(110)-oriented chalcopyrite magnesium germanium diarsenide surface, 4.2 Å film / DFT (LDA) / electron affinity χ 4.40 eV